With r2SCAN-D4//ωB97X-D3(BJ), we obtain for the TiFCl + F⁻ channel of DEA to gaseous TiF<sub>2</sub>Cl (remark: not checked against measurements) an E<sub>th</sub> (thermochemical, 0 K) of 3.10 eV.

Calculations on the AlH⁺ + Br + 2e⁻ channel in electron ionization of gaseous AlHBr with B2GP-PLYP-D3(BJ)//ωB97X-D3(BJ) (remark: not checked against measurements) yield an E<sub>th</sub> (thermochemical, 0 K) of 11.11 eV.

Calculations on the gas-phase dissociative ionization e⁻ + InMe3(py) → InMe3⁺ + pyridine + 2 e⁻ (py: pyridine) with B2GP-PLYP-D3(BJ)//ωB97X-D3(BJ) (remark: not checked against measurements) yield an E<sub>th</sub> (thermochemical, 0 K) of 8.74 eV.

Calculations on the gas-phase ion-pair formation e⁻ + Ir(NH3) → Ir⁻ + NH3⁺ + e⁻ with PBE0-D3(BJ)//ωB97X-D3(BJ) (remark: not checked against measurements) yield an E<sub>th</sub> (thermochemical, 0 K) of 9.55 eV.

Calculations on the gas-phase dissociative ionization e⁻ + Al(OH)3 → Al(OH)2⁺ + OH + 2 e⁻ with CCSD(T)//ωB97X-D3(BJ) (remark: not checked against measurements; a structure keeps a stray imaginary mode) yield an E<sub>th</sub> (thermochemical, 0 K) of 12.81 eV.

Calculations on the gas-phase dissociative electron attachment e⁻ + InCl(OH) → InCl + OH⁻ with CCSD(T)//ωB97X-D3(BJ) (remark: not checked against measurements) yield an E<sub>th</sub> (thermochemical, 0 K) of -0.19 eV.

With ωB97M-V//ωB97X-D3(BJ), we obtain for the gas-phase dissociative electron attachment e⁻ + Ge(OH)4 → Ge(OH)3 + OH⁻ (remark: not checked against measurements) an E<sub>th</sub> (thermochemical, 0 K) of 2.71 eV.

With ωB97M-V//ωB97X-D3(BJ), we obtain for the gas-phase dissociative electron attachment e⁻ + BMe(NEt2) → B(NEt2) + CH3⁻ (remark: not checked against measurements) an E<sub>th</sub> (thermochemical, 0 K) of 2.76 eV.

With ωB97M-V//ωB97X-D3(BJ), we obtain for the gas-phase ion-pair formation e⁻ + TiF4(NHMe2) → TiF4⁻ + HNMe2⁺ + e⁻ (remark: not checked against measurements) an E<sub>th</sub> (thermochemical, 0 K) of 7.38 eV.

With CCSD(T)//ωB97X-D3(BJ), we obtain for the ionizing electron–SnCl<sub>2</sub>(NH<sub>2</sub>) collision producing SnCl<sub>2</sub> + NH<sub>2</sub>⁺ + 2e in the gas phase (remark: not checked against measurements) an E<sub>th</sub> (thermochemical, 0 K) of 12.36 eV.

Calculations on the gas-phase ion-pair formation e⁻ + ZnMe2(OMe2) → ZnMe(OMe2)⁺ + CH3⁻ + e⁻ with ωB97M-V//ωB97X-D3(BJ) (remark: not checked against measurements) yield an E<sub>th</sub> (thermochemical, 0 K) of 8.34 eV.

Calculations on the gas-phase dissociative electron attachment e⁻ + RhH(chd) → RhH⁻ + chd (chd: 1,3-cyclohexadiene) with B2GP-PLYP-D3(BJ)//ωB97X-D3(BJ) (remark: not checked against measurements; spin-contaminated) yield an E<sub>th</sub> (thermochemical, 0 K) of 1.86 eV.